DFT results

underdense amorphous InGaZnO4 of density 5.53 g/cm³, O atom (bonded to 2 In and 2 Ga at 1.88 to 2.24 Å), pristine, quenched model 8 | DFT (r2SCAN) (remark: such values missed their lab check; a learned potential made the glass) | ¹⁷O QCC (C_Q) 2.56 MHz | electric field gradient asymmetry parameter 0.86